Simulation summary

Within hybrid DFT (HSE06), ZnFeMn$_{2}$ in P4/mmm (remark: doubtful: the cell isn't fully relaxed) is found to have a heat of formation of 0.14 eV/atom. Within DFT-PBEsol, LuBaO$_{6}$Br in P312 is found to have a heat of formation of -1.54 eV/atom. AlNi$_{2}$Pt in I$\bar{4}$m2 was studied in rMS-RPBEl, where its heat of formation equals -0.58 eV/atom. PtSrSb in P$\bar{6}$m2 was studied in MACE-MPA-0 (machine-learned potential), where its heat of formation equals -0.96 eV/atom. ScNb2Mn3 in P4/mmm was studied in DFT (r2SCAN), where its heat of formation equals 0.02 eV/atom. Within DFT-PBEsol, InAl$_{3}$Cd$_{2}$O$_{8}$ in R$\bar{3}$m is found to have a heat of formation of -2.24 eV/atom. Within PET-MAD-S 1.6 (machine-learned potential), Al$_{4}$CuRu in P4/mcc (remark: doubtful) is found to have a heat of formation of -0.28 eV/atom. Within optPBE-vdW, NbZrHfTe$_{6}$ in P3m1 is found to have a heat of formation of -0.70 eV/atom. AgCdLa$_{4}$Mg$_{6}$ in Fmm2 was studied in DFT-PBEsol, where its heat of formation equals -0.15 eV/atom. Within DFT-PBEsol, CoHf$_{3}$ in P4/mmm is found to have a heat of formation of -0.17 eV/atom. Within MACE-MPA-0 (machine-learned potential), Cu$_{3}$Ga$_{2}$YO$_{6}$ in C2/m is found to have a heat of formation of -1.76 eV/atom. Within BLYP+D3, ZnCdMg$_{2}$Se$_{4}$ in Cm is found to have a heat of formation of -1.14 eV/atom. SnIn$_{2}$Al$_{2}$O$_{8}$ in C2/m was studied in DFT (LDA) (remark: doubtful: it includes the strain energy of another functional's geometry), where its heat of formation equals -2.51 eV/atom. VTaBa$_{2}$N$_{6}$ in Amm2 was studied in PET-OMat-S (machine-learned potential), where its heat of formation equals -0.86 eV/atom. MgMoO4 in C2/c was studied in MS1 (remark: doubtful: it includes the strain energy of another functional's geometry), where its heat of formation equals -2.33 eV/atom. Experiment gives MgMoO4 (C2/m) a formation enthalpy of -335.5 kcal/mol (298 K). MgLiP in R$\bar{3}$m was studied in DFT (r2SCAN), where its heat of formation equals -0.90 eV/atom.